Ti(NMe2)4 adsorbed on bare monoclinic ZrO2(-111), coverage 0.75 per nm², intact | HSE06-D3//r²SCAN+rVV10 (remark: not checked against measurements) | adsorption energy, negative when adsorption is favourable -3.22 eV
Al(iPr-amd)I adsorbed on Al/Ni-terminated NiAl(110), iPr-amd: N,N'-diisopropylacetamidinate | RPBE//rev-vdW-DF2 (remark: the same calculation in rev-vdW-DF2 missed its lab check; a bond is so stretched that an adsorbate may be little more than its pieces; some starts fell apart, so it may be short-lived) | E<sub>form</sub> (ref. Al(s), CH<sub>4</sub>(g), NH<sub>3</sub>(g), HI(g), H<sub>2</sub>(g)) 6.04 eV
first intermediate in the aqueous cleavage of the Y-O bond of Y(OH)2(H2O)-OY(OH)2(H2O) (a cluster model of Y2O3) by H2O2 (keeping its O-O bond), 3 further explicit waters, etchant at 1 mol/L, a path on which the metal first binds the new group; at this point: with the bond whole and a new group other than water on the metal | ωB97M-V/SMD//B3LYP-D4 | Wiberg bond order between the central Y and the leaving O 0.44 | IAO partial charge of the central Y 1.46 e | net atomic charge of the leaving O from IAO population analysis -0.85 e
Ti (space group P6<sub>3</sub>/mmc, no. 194), randomly distributed substitutional Si on Ti sites, 3.1 per 100 lattice sites | DFT (PBEsol) | ρ 4.74 g/cm^3 | relative volume difference from the pristine crystal with the same number of sites (uncertain by 0.5 percentage points or more) -1.1 %
Ru (space group P63/mmc), P on Ru's site at the I2 stacking fault on (0001) | PBEsol on r²SCAN geometries (remark: not checked against measurements) | segregation energy at the site closest to the fault plane (negative = bound) -0.389 eV
amorphous In-Ga-Zn oxide (In:Ga:Zn = 2:1:2), O atom (bonded to 1 In and 3 Zn at 1.91 to 2.22 Å), defect-free, quenched sample 1 | DFT (r2SCAN) (remark: such values missed their lab check; a learned potential made the glass) | ¹⁷O C_Q 1.76 MHz | asymmetry η<sub>Q</sub> of the quadrupole coupling tensor 0.69
C (space group Fd-3m), Hg on C's site, net spin 2 μB at charge 0 and 1 μB at charge -1 | DFT (r2SCAN) (remark: the spin is unsure) | ΔQ in the one-dimensional configuration coordinate diagram (0/-1) 0.88 amu^½ Å | largest atomic displacement between the 0 and -1 charge states 0.05 Å
Al-terminated θ-CuAl2(110) / 4 atomic planes of rock-salt TiN(001) / Al-terminated θ-CuAl2(110) junction, listed from the bottom up, matched at 5:12:5 surface cells, strained by up to 2.8%, each crystal's close-packed rows turned from the last one's by 16° then 16° | DFT (PBEsol) (remark: the same calculation in r2SCAN missed its lab check; an idealized interface; a lower structure may exist) | work of adhesion between the TiN and the upper CuAl<sub>2</sub> 1.31 J m-2
hydrogenated amorphous silicon carbide (SiC:H) with 42% H (modelled as Si40C44H60), reaction Si-H + H2O → Si-OH + H2 of one molecule with one Si-H bond, at one 1.49 Å bond picked for a low transition state, with the attacked Si bonded to H at 1.49, C at 1.85, C at 1.93 and C at 1.97 Å, and the leaving H to 1 Si | PBE0-D3(BJ) on r²SCAN+rVV10 geometries (remark: not checked against measurements; the glass is a bond-switching model) | initial-state energy (molecule next to the bond) referenced to the free gas and the bare glass -0.21 eV
interstitial molecular O<sub>2</sub> in amorphous InGaZnO<sub>4</sub> quenched at 3 K/ps, at a site beside a void where it rests at charge 0 as a triplet O2 molecule, with O bonded to Zn at 2.43 Å, and O bonded to no metal | DD-PBE0 (remark: a learned potential made the glass; not checked against measurements, and a related check on crystals missed; one site in one model; includes a lasting rearrangement of the glass) | trap depth E<sub>c</sub> − E<sub>t</sub> (-2/0) 1.06 eV | trap depth E<sub>c</sub> − E<sub>t</sub> (-1/0) 1.15 eV
F-terminated Si<sub>0.5</sub>Ge<sub>0.5</sub>(100)-(2×1) surface with one F per dimer atom, etch step (*Ge)SiF3 + F2(g) → *GeF + SiF4(g) (F2 breaking the last Si-Ge back bond; once the site has reacted with 2 F2), at a site where one Si atom starts bonded to F at 1.56, F at 1.59, F at 1.59, Ge at 2.36 Å, 1.22 nm² cell | RPBE//r²SCAN+rVV10 (remark: not checked against measurements; one random arrangement of the alloy) | energy change of reaction, separated reactants to products after desorption -7.01 eV
O_i at an asymmetric Σ27 GB in bcc Mo ((1 -4 1)/(-11 -4 5), 35.4°), site ranked 3 of 87 from the most stable by a learned potential, 0.79 solute atoms per nm² | LAK + Landauer transport (remark: the same calculation in r2SCAN missed its lab check on pure metals' clean boundaries) | Δγ<sub>GB</sub> (specific resistance change from the clean GB) 0.016 fΩ m² | resistance-area product 1.01 fΩ m² | mean reflection coefficient for electrons arriving from the (1 -4 1) grain 54.7 % | mean reflection coefficient for electrons arriving from the (-11 -4 5) grain 53.9 % | conductance per area from the Landauer formula 0.5367 ×10¹⁵ S/m²